Simulation summary

Mn2Co4GeSb in P4/mmm | DFT-r2SCAN | net spin moment 1.38 μB per atom
YCrFeCoC in Pmmm, -4.5% biaxial strain in the (001) plane | DFT-PBEsol | net spin moment 0.28 μB per atom
Ta2FeCu in P4/mmm, on the lattice of Hf2FeCu | DFT-r2SCAN | net spin moment 0.31 μB per atom
V3FeAl2C2 in P3m1, +1% biaxial strain in the (0001) plane | DFT-PBEsol | net spin moment 0.22 μB per atom
Cu3Au-type PtNi3 | WC | net spin moment 0.56 μB per atom; vs lab value: saturation moment per atom = 0.38 μB (Cu3Au type (L1_2), ordered, annealed, ordered; extrapolated to 0 K)
V4Cu5O12 in C2/c | DFT-r2SCAN | net spin moment 0.14 μB per atom
Al2CuInO5 in P3m1, on the lattice of Sc2CuInO5 | revTPSS | net spin moment 0.02 μB per atom
SrMnNiAs2 in I-4m2 | PBEsol+SOC | net spin moment 0.58 μB per atom